Crystal & Space group & Method & Atomic volume [Å³/atom] \\
\hline
Mo5Nb & Cmmm & HSE06 hybrid DFT & 15.8 \\
Ta4AlSi & I422 & r2SCAN-L & 16.5 \\